Crystal; System; Functional; Remark; Mo-N bond length in the transition state (breaking bond) [Å]; Bader charge on the adsorbate in the transition state (net) [e]; E_ZPE(TS) − E_ZPE(IS) [eV]
the reaction Mo((CH3)3CN)2(N(CH3)2)2* → Mo((CH3)3CN)2(N(CH3)2)* + N(CH3)2* on Mo(321) precovered with 5.4 CH3 per nm²; 1.67 nm² cell; rev-vdW-DF2; "the barrier may be far too high, as the path may not begin at the reactant's lowest pose; the saddle has no imaginary mode on a rigid slab; the layer rearranges into a higher form than its reference, and a lower one may exist; the search may have missed a lower arrangement of the layer"; 3.61; -1.99; -0.03